Calculated properties

At the RPBE level, an Ir6LaNd2(0 0 1) slab (#74) (slab: large) shows an adsorption energy of N by RPBE of -0.85 eV, an adsorption energy of O by RPBE of -0.81 eV and an adsorption energy of N less that of O by RPBE of -0.04 eV.

According to RPBE, a Mn3Ru6SbSn2(11-20) slab (#164) has an adsorption energy of N by RPBE of -0.61 eV, an adsorption energy of O by RPBE of -0.15 eV and an adsorption energy of N less that of O by RPBE of -0.46 eV.

According to RPBE, an Ir2Os(0 0 1) slab (#63) has an adsorption energy of N by RPBE of -0.30 eV, an adsorption energy of O by RPBE of 0.62 eV and an adsorption energy of N less that of O by RPBE of -0.92 eV.

At the RPBE level, B2Mo2W (#59) (remark: −1.65 eV on another face) shows an adsorption energy of N by RPBE of -0.78 eV.

According to RPBE, the (101) surface of ScCoSi (Pnma) has an adsorption energy of N by RPBE of -0.85 eV.

At the RPBE level, a Ca6CoGaNi15Si3Y4(1 0 0) slab (#2) shows an adsorption energy of N by RPBE of -0.88 eV.

At the RPBE level, an Al5GeTi2(1 1 2) slab (#115) shows an adsorption energy of N by RPBE of -1.46 eV.

According to RPBE, a Nd2Ni2S(01-15) slab (#166) has an adsorption energy of N by RPBE of -0.60 eV.